Calculated properties

According to r2SCAN, nickel aluminum silicide (Ni2AlSi3) in R3m has a calculated electronic band gap of 0.00 eV. At the r²SCAN+rVV10 level, hafnium tin sulfide (HfSn2S4) in Pnma shows a net magnetic moment μ of 0.00 μ_B/atom. According to perturbation theory (r²SCAN), ordered Mg0.75Zn0.25O in Pm-3m has an electronic dielectric constant supplied to AMSET of 3.4. At the HSE06 level, CdZnTeS in Cc shows a mean atomic volume of 26.9 Å^3/atom.